Simulation summary

Compound & System & Functional & Remark & Bond-stretching force constant k between C and its nearest O neighbor [eV/Å²] & C–Zn bond-stretching force constant (2 nearest Zn neighbours) [eV/Å²] \\
\hline
wurtzite zinc monoxide & C at an interstitial site, charge state +1, 1 unpaired electron & HSE & from a small supercell, whose images affect the defect strongly; rough, as an atom is too loosely held to be harmonic & 78.9 & 4.8 \\